{"formula": "Nb₂Cr₃Mo", "sg": "R3̄m, #166", "xc": "DFT-PBEsol", "electronic density of states near the Fermi level (within about 0.2 eV) [states/eV per atom]": 1.218}
{"formula": "Ta₂MoOs", "sg": "Fm3̄m, #225", "xc": "DFT-PBEsol", "electronic density of states near the Fermi level (within about 0.2 eV) [states/eV per atom]": 0.274, "mean Fermi velocity ⟨v_F⟩ [10⁵ m/s]": 5.020}
{"formula": "UV₂", "sg": "Fd3̄m, #227", "xc": "PBEsol+SOC", "electronic density of states near the Fermi level (within about 0.2 eV) [states/eV per atom]": 1.893}
{"formula": "MgSc2O", "sg": "R-3m", "xc": "BEEF-vdW", "electronic density of states near the Fermi level (within about 0.2 eV) [states/eV per atom]": 0.679, "mean Fermi velocity ⟨v_F⟩ [10⁵ m/s]": 2.561}
{"formula": "TaRh4Al5", "sg": "P4/mmm", "xc": "DFT (LDA)", "electronic density of states near the Fermi level (within about 0.2 eV) [states/eV per atom]": 0.299}
{"formula": "Pb4Ge3Sn", "sg": "Cmm2", "xc": "DFT-PBEsol", "electronic density of states near the Fermi level (within about 0.2 eV) [states/eV per atom]": 0.257}
{"formula": "PtNi₄Al₅", "sg": "P4/m, #83", "case": "(001) in-plane biaxial strain of -3%, no out-of-plane cell relaxation", "xc": "rMS-RPBEl", "electronic density of states near the Fermi level (within about 0.2 eV) [states/eV per atom]": 0.379}
{"formula": "MnCo₂Tl₃", "sg": "P4/mmm, #123", "xc": "DFT-r2SCAN", "electronic density of states near the Fermi level (within about 0.2 eV) [states/eV per atom]": 0.797, "degree of spin polarisation around E_F [%]": -54.60, "maximum atom-resolved spin moment [μ_B]": 4.383}